Sn2Al2Sr3 (#71), r2SCAN-relaxed structure, a < b < c / LAK / areal ballistic conductance for transport normal to the (111) plane 0.199 ×10¹⁵ S/m²
alpha-quartz silicon dioxide (#154), phosphorus substituting for silicon next to a vacancy on the oxygen sublattice (P_Si–V_O), net magnetization 0 μB (q = +1), 1 μB (q = 0), metastable geometry for q = 0 / r²SCAN + one-dimensional multiphonon theory with HSE06 coupling (remark: one vibration describes it poorly; from an extrapolated curve; such values missed their lab check badly, and real capture can be far faster) / electron capture cross section by direct multiphonon emission at 300 K for the defect in charge state +1 2.8e-14 cm²
fluorinated (111) surface of cubic bixbyite Y2O3, 3.1 F atoms/nm², reaction Y* + 3 F* + SiCl4(g) → Y vacancy + YF2Cl(g) + SiFCl3(g) at a top Y atom (originally bonded to 3 O and 3 F), A = 1.94 nm² per surface cell / ωB97M-V//r²SCAN+rVV10 (remark: r2SCAN+rVV10 missed its lab check on which materials etch) / overall reaction energy, normalized per atom removed 8.48 eV
surface-bound SiBr2Cl2 on silicon-terminated C54-TiSi2(111) / rev-vdW-DF2 / change in zero-point energy upon adsorption 0.02 eV / net atoms-in-molecules (AIM) charge of the adsorbate -0.04 e / adsorbate-induced work function change, one adsorbate per 1.36 nm² -0.05 eV / highest unscaled harmonic adsorbate frequency ω_max 578 1/cm
N on O's site in amorphous In-Ga-Zn oxide (In:Ga:Zn = 10:1:1), at an O site originally bonded to In at 2.11 Å, In at 2.18 Å, In at 2.20 Å, In at 2.44 Å, Fermi level at the conduction band minimum, against ½N2 and ½O2 / DFT-HSE06 (remark: a learned potential made the glass; not checked against measurements, and a related check on crystals missed; one site in one model) / formation energy of the defect in the +1 charge state 4.49 eV / formation energy of the defect in the -1 charge state 4.26 eV
amorphous phase of In-Ga-Zn-O with 1:1:2 cation stoichiometry, O atom (neighbours Zn at 1.84 Å (which has 3 O), Zn at 1.95 Å (4 O), Zn at 2.16 Å (5 O), In at 2.21 Å (6 O)), melt-quench model no. 1, without defects / r²SCAN ΔSCF (remark: not checked against measurements; a learned potential made the glass) / EB(O 1s) − ⟨EB(O 1s, defect-free film)⟩ -0.41 eV
initially bare amorphous HfO2, after adsorbing 5.0 HBr per nm², removal of one surface atom as H2O(g), 1.20 nm² cell / RPBE//r²SCAN+rVV10 (remark: not checked against measurements; a rebuilt layer, which a real surface needn't reach; an upper bound; one patch of a glass that a learned potential made) / removal energy at the easiest site found, with any ligands taken from the surface 0.36 eV
dissociation of adsorbed cyclo[C(CHCH3)CHCHCHCH] into cyclo[C(CHCH2)CHCHCHCH]* and H* on Rh(211) / rev-vdW-DF2 (remark: this method missed its lab check) / activation energy from the adsorbed reactant 0.35 eV / transition-state energy relative to the gas-phase reactant -3.32 eV
H-terminated Si(110) except at the reaction site, reaction SiCl4(g) → SiCl3* + Cl* (dissociative adsorption) at two bonded surface atoms (bare Si and bare Si), lateral cell area of 1.25 nm² / r²SCAN+rVV10 / d(Si–Si) at the TS (bond formed) 3.23 Å / TS distance between the Cl and Si atoms that become bonded 2.40 Å / transition-state interatomic distance of the Si–Cl bond broken in the reaction 2.19 Å / lower bound on the imaginary frequency of the transition state 122 1/cm
dissociation step *CCHCHCCC → *CCHCHCC + *C on the (10-11) facet of Ru / optB88-vdW//rev-vdW-DF2 (remark: the same calculation in rev-vdW-DF2 missed its lab check) / activation energy from the adsorbed reactant 1.28 eV
the reaction SiN(C(CH3)(NCH3))(CH3)* → Me-amd* + Si* on Ni/Si-terminated NiSi(111), Me-amd: N,N'-dimethylacetamidinate / rev-vdW-DF2 (remark: the surface itself rearranges) / transition-state N–Si bond length for the bond being broken 2.10 Å / ν‡ (magnitude of the imaginary frequency, fixed slab) 47 1/cm / total net Bader charge of the adsorbed species in the TS geometry -0.46 e / zero-point energy correction to the forward activation energy -0.04 eV
hydrogenated amorphous silicon carbide (SiC:H) with 42% H (modelled as Si40C44H60), one Xe atom, at one cell's bottleneck, in a ring of 10 Si and 10 C atoms, centred 1.31 Å from the nearest atom of the undisturbed glass, closest contact Xe to H 2.27 Å / transition-state theory on r²SCAN+rVV10 (remark: not checked against measurements; the glass is a bond-switching model; uncertain by an order of magnitude or more; a real film may be far more permeable) / cell-specific log10 permeability (mol/(m s Pa), dilute gas, T = 25 °C) -77.0 / cell-specific log10 permeability (mol/(m s Pa), dilute gas, T = 200 °C) -53.9 / cell-specific log10 permeability (mol/(m s Pa), dilute gas, T = 400 °C) -42.2
gas-phase ligand-exchange reaction HfCl4 + AlI3 → HfCl3I + AlClI2 / collision-limit rate theory on ωB97M-V//ωB97X-D3(BJ) (remark: not checked against measurements; no saddle was found, and the real rate may be far lower) / log10 of an upper bound on the fraction of collisions that lead to reaction at 100 °C in the high-pressure limit -0.2 / log10 of an upper bound on the fraction of collisions that lead to reaction at 200 °C in the high-pressure limit -0.2 / log10 of an upper bound on the fraction of collisions that lead to reaction at 300 °C in the high-pressure limit -0.1 / log10 of an upper bound on the fraction of collisions that lead to reaction at 400 °C in the high-pressure limit -0.1
In3AlAs4 (P-43m), interstitial Ta, an ordered alloy / DFT-HSE06 (remark: a lower state may be missing; spin-orbit coupling matters here, and is left out; less sure for a partly filled d or f shell; this method missed its lab check) / trap level Et − Ev (4+/3+) 0.37 eV / trap depth Ec − Et (4+/3+) 0.67 eV
aqueous-phase reaction between SiF(OSiH3)3 and NH2OH forming SiF(ONH2)(OSiH3)2 and SiH3(OH), undissociated species, c = 1 mol/L, pure H2O as implicit solvent only / ωB97M-V/SMD//B3LYP-D4 (remark: checked against only a few measurements) / G(products) − G(reactants) at 25 °C 19.2 kJ/mol / electronic reaction energy 18.9 kJ/mol
the gas-phase ion-pair formation e⁻ + YCl2(SH) → YCl2⁺ + SH⁻ + e⁻ / B2GP-PLYP-D3(BJ)//ωB97X-D3(BJ) (remark: not checked against measurements) / thermochemical threshold Eth(0 K) 8.42 eV